[hybrid DFT (HSE06)] Rh2ZnAl (space group P4/mmm) (remark: without LO-TO splitting): highest phonon wavenumber at q = 0 (without LO–TO splitting) = 350 cm^-1
[DFT (LDA)] HfTi₂S₄Se₂ (space group P-3m1): density of states within about 0.2 eV of the Fermi energy = 0.235 states/eV per atom
[DFT (LDA)] SrInSn (space group P6₃mc), at the lattice parameters of SrHgSn: density of states within about 0.2 eV of the Fermi energy = 0.740 states/eV per atom
[DFT (r2SCAN)] La₃P₂Se (space group C2/m): average volume per atom = 28.1 Å3/atom
[DFT-PBEsol] ZrV₃C₄ (space group Pmmm): density of states within about 0.2 eV of the Fermi energy = 0.494 states/eV per atom, Voigt–Reuss–Hill shear modulus = 178.3 GPa, VRH Young's modulus = 443.4 GPa, isotropic Poisson ratio (VRH) = 0.243, longitudinal acoustic velocity (polycrystalline average) = 9.195 km s⁻¹, isotropic aggregate VS = 5.354 km s⁻¹
[AM05] K3YNb2O8 (space group P-3m1): directionally averaged hole effective mass (harmonic mean) = 3.123 m_e
[mBEEF] ZnSiN₂ (space group R-3m): theoretical electronic band gap = 2.91 eV
[PET-OMat-S (machine-learned potential)] BeAl2Se4 (space group I-4): average volume per atom = 22.8 Å3/atom
[DFT-PBEsol] Ca2GaNbO6 (space group I4/m) (remark: doubtful): directionally averaged hole effective mass (harmonic mean) = 2.159 m_e
[rVV10] ScInSb₂Te₆ (space group R3m): density of states within about 0.2 eV of the Fermi energy = 0.275 states/eV per atom
[DFT (LDA)] InAl₂NAs₂ (space group P3m1), +3% (0001) biaxial strain, out-of-plane dimension fixed: strain energy = 20.97 meV atom⁻¹, mean in-plane stress (negative in compression) = 5.301 GPa
[PET-OMat-S (machine-learned potential)] LaCuMnGe₂ (space group I-4m2): formation energy from the elements = -0.51 eV per atom
[DFT-PBEsol] SrSnP (space group P2₁/m): average volume per atom = 27.2 Å3/atom
[DFT-PBEsol] Zn₆Se₅S (space group P31m): directionally averaged hole effective mass (harmonic mean) = 0.287 m_e, Voigt–Reuss–Hill shear modulus = 28.72 GPa, VRH Young's modulus = 75.33 GPa, largest normal-mode wavenumber at the simulation cell's Brillouin-zone center = 302.0 cm^-1, formation energy referenced to the P63mc phases of ZnS and ZnSe = 3.152 meV atom⁻¹, isotropic Poisson ratio (VRH) = 0.312
[PET-MAD-S 1.6 (machine-learned potential)] YAlO₃ (space group Imma), [100] axis strained uniaxially by -3%: strain energy = 10.86 meV atom⁻¹, axial stress under uniaxial loading (tensile positive) = -11.69 GPa
[PET-OMat-S (machine-learned potential)] TiMnRhSi (space group F-43m) (remark: without LO-TO splitting): highest phonon wavenumber at q = 0 (without LO–TO splitting) = 296 cm^-1
[PET-OMat-S (machine-learned potential)] YNi₂GeAs (space group I4mm), at the lattice parameters of YNi₂GeP (remark: without LO-TO splitting): highest phonon wavenumber at q = 0 (without LO–TO splitting) = 286 cm^-1
[PET-OMAD-S (machine-learned potential)] GaAl₃AsSb₃ (space group P3m1), [0001] axis strained uniaxially by +2.4%: lowest optical phonon frequency at Γ (imaginary shown as negative) = 42.27 cm^-1
[r2SCAN+D3(BJ)] CuSiO₃ (space group Pmma), [010] axis strained uniaxially by +1.5% (remark: not the ground state): lowest optical phonon frequency at Γ (imaginary shown as negative) = 43.27 cm^-1
[DFT (r2SCAN)] W2O3 (space group R-3c): density of states within about 0.4 eV of the Fermi energy = 0.099 states/eV per atom, largest normal-mode wavenumber at the simulation cell's Brillouin-zone center = 727.0 cm^-1
[DFT (r2SCAN)] PdNi2InSb (space group P3m1): unit-cell edge length a = 4.200 Å, c-axis lattice parameter = 5.351 Å, density ρ = 9.350 g/cc, average nearest-neighbor distance = 2.559 Å, smallest first-neighbour distance of antimony = 2.433 Å, maximum first-shell bond length around antimony = 2.899 Å
[GAM] TiSe₂ (space group P2₁/c) (remark: without LO-TO splitting): highest phonon wavenumber at q = 0 (without LO–TO splitting) = 264 cm^-1
[r2SCAN+rVV10] Pt3TeS2Se3 (space group Cm): mean bond length at the S site for 3-fold coordination = 2.424 Å
[DFT (r2SCAN)] HfPt₄ (space group I4/m) (remark: without LO-TO splitting): highest phonon wavenumber at q = 0 (without LO–TO splitting) = 145 cm^-1